Crystal  Space group  System  lab value  Theory  Remark  Result
Cd2Sb4SiBr8  P3m1  (0001) surface  -  r²SCAN+rVV10  -  surface energy 0.10 J/m²
Cu2CdGeTeSe3  Cm  (001) surface  -  r²SCAN+rVV10  may be polar  surface energy 0.86 J/m²
Fe2Co  P-3m1, no. 164  (10-13) surface plane  -  r2SCAN  -  workfunction 4.92 eV
Ti3W2C4N  R-3m, no. 166  -  -  r2SCAN  -  volume per atom 10.0 Å^3/atom
aluminium oxide hydroxide  Pnma, no. 62  -  AlO(OH) (phase not stated): density 3.01 g/cm³  r2SCAN  -  D_calc 3.32 g/cc; E_hull (compound itself excluded from the hull) 37 meV/atom; cohesive energy of the solid 5.36 eV atom⁻¹
LaCuO3  R-3c, no. 167  neutral oxygen monovacancy (VO)  -  r2SCAN  -  change in total cell magnetization due to one vacancy 0.00 μB
In4AlAs5  I-4m2  -  -  HSE06  -  total magnetic moment per atom 0.00 μ_B/atom
Zr4CoNi3Ge4  P-43m, no. 215  -  -  r2SCAN  -  compression modulus 147 GPa